DFT results

Formula	Case	Functional	Remark	Result
amorphous HfO2 surface bearing 6.7 OH groups per nm²	inhibitor layer of trichloro(propyl)silane (bound by Si(nPr)Cl3 + H* → SiC3H7Cl2* + HCl), 1.19 nm² supercell	r2SCAN+rVV10	this method missed its lab check on layers' densities and losses; one patch of a glass that a learned potential made	maximum coverage before sites run out or added molecules gain over 0.8 eV less than the first 2.5 molecules per nm²
methylated amorphous SiO2 with 2.8 Si-CH3/nm² and 1.4 OH/nm² (model of SiOCH)	inhibitor layer of trimethoxy(propyl)silane (bound by Si(nPr)(OMe)3 + H* → SiC5H13O2* + CH4O), 1.45 nm² supercell	rev-vdW-DF2//r2SCAN+rVV10	r2SCAN+rVV10 missed its lab check on layers' densities and losses; another form might fill its gaps; one patch of a glass that a learned potential made; the slab may have a lower form; this layer may not form	maximum coverage before sites run out or added molecules gain over 0.6 eV less than the first 0.7 molecules per nm²
amorphous Al2O3 surface bearing 7.2 OH groups per nm²	inhibitor layer of trichloro(propyl)silane (bound by Si(nPr)Cl3 + H* → SiC3H7Cl2* + HCl), 1.11 nm² supercell	ωB97M-V//r2SCAN+rVV10	r2SCAN+rVV10 missed its lab check on layers' densities and losses; one patch of a glass that a learned potential made; the slab has a lower form	maximum coverage before sites run out or added molecules gain over 0.8 eV less than the first 2.7 molecules per nm²
TiN (100), bare	inhibitor layer of ethanol (bound by EtOH → C2H5O* + ½ H2), 1.78 nm² supercell	optB88-vdW//r2SCAN+rVV10	r2SCAN+rVV10 missed its lab check on layers' densities and losses	maximum coverage before sites run out or added molecules gain over 0.9 eV less than the first 6.7 molecules per nm²